Formula & Symmetry & Case & Method & Result \\
\hline
AuGe$_{7}$V$_{16}$O$_{48}$ & P1, triclinic & - & r²SCAN+U & density 5.14 g/cc; signed distance to the hull of all other phases (positive above) 86 meV/atom \\
SrZrN$_{2}$ & P4/nmm, tetragonal & - & r²SCAN & net spin moment 0.0 μ_B/atom \\
SrMgBe4As4 & P-3m1 & - & r²SCAN & shear elastic modulus 50 GPa; elastic modulus 122 GPa \\
sodium hafnate (Na$_{2}$HfO$_{3}$) & C2/m, monoclinic & (10-1) face & r²SCAN+rVV10 & valence band maximum below the vacuum level 5.2 eV \\
CsLaTe$_{2}$ & Cmcm, orthorhombic & - & r²SCAN+rVV10 & calculated minimum direct energy gap 1.93 eV \\
K$_{15}$Ga$_{7}$Al$_{8}$O$_{28}$(NH$_{2}$)F$_{3}$ & P1, triclinic & - & HSE06 & calculated minimum direct energy gap 4.96 eV; calculated band gap with SOC 4.96 eV; density 3.14 g/cc; signed distance to the hull of all other phases (positive above) 24 meV/atom \\
(001)-oriented CsRbPdGe$_{2}$ surface & P-1, triclinic & - & r²SCAN+rVV10 & work function Φ 1.5 eV \\
(0001)-oriented Hf$_{2}$Zr$_{2}$Hg$_{2}$C$_{3}$ surface & R-3m, rhombohedral & - & BEEF-vdW, on RPBE's structures & ΔE$_{ads}$ of O* (DFT, BEEF-vdW) 1.48 eV \\
ZnSbAsO$_{6}$ & P4$_{2}$nm, tetragonal & - & r²SCAN+rVV10 & ΔH$_{f}$ -1.5 eV atom⁻¹ \\
Ir$_{2}$Be & P-3m1, trigonal & - & r²SCAN+rVV10 & net spin moment 0.0 μ_B/atom \\
rock-salt MgSe & Fm-3m & - & HSE06 with spin-orbit coupling where it matters, averaged at 300 K, over all directions & avg. m$_{h}$* at the HSE06 level 0.89 m0 \\
(110)-oriented NaBiTe$_{2}$ surface & C2/c, monoclinic & - & r²SCAN+rVV10 & valence band maximum below the vacuum level 4.9 eV \\